At the PBE+D3 level, spinel dilithium tetrachlorozincate shows an E_form of -1.68 eV atom⁻¹.

According to PBE, the 2H-silicon carbide (11-20) surface [P63mc] (4.6 Å film, hydrogen-capped) has a z_max − z_min of the non-H nuclei in the slab of 3.054 angstrom and a shortest distance between non-H atoms of 1.876 angstrom.

At the TPSS level, the (001) face of altaite (lead(II) telluride) (6.4 Å film) (remark: doubtful: the k-points may have missed a band edge, or a crossing of bands) shows a conduction band minimum below the vacuum level of 3.10 eV. When PbTe (cubic, Fm-3m) is measured, the electron affinity is 4.6 eV (298 K).

According to HSE06, Al2PSb [R3m] has a computed Eg^dir of 1.132 eV.